Computed values

With hybrid DFT (HSE06), we obtain for rhombohedral SrNiF6 in R-3 a magnetization M of 0.0 μ_B/atom.

With DFT (r2SCAN), we obtain for trigonal LaSc2N3 in P-3m1 a magnetization M of 0.0 μ_B/atom.

Calculations on ZnAl2O4 spinel in Fd-3m with hybrid DFT (HSE06) yield a magnetization M of 0.0 μ_B/atom.

Calculations on Cu2Mg2O3 in Pm with DFT (r2SCAN) yield a magnetization M of 0.0 μ_B/atom.

With DFT (r2SCAN), we obtain for ScAg2Sn in P3m1 a magnetization M of 0.0 μ_B/atom.

With DFT (r2SCAN), we obtain for rhombohedral Si8C7ONH in R3m a magnetization M of 0.0 μ_B/atom.

Calculations on triclinic ZnAl2GeSe6 in P1 with r2SCAN+rVV10 yield a magnetization M of 0.0 μ_B/atom.

Calculations on orthorhombic Mo3N4 in Cmc21 with DFT (r2SCAN) yield a magnetization M of 0.0 μ_B/atom.

With r2SCAN+rVV10, we obtain for MgNi5As4 in P41 a magnetization M of 0.0 μ_B/atom.

With r2SCAN+rVV10, we obtain for Ir2MoO7 in P21 (remark: the magnetic order is undecided) a magnetization M of 0.0 μ_B/atom.

With r2SCAN+rVV10, we obtain for monoclinic AlHTe in P21 a magnetization M of 0.0 μ_B/atom.

Calculations on Ga2RuO5(O2) in P1 with r2SCAN+rVV10 yield a magnetization M of 0.0 μ_B/atom.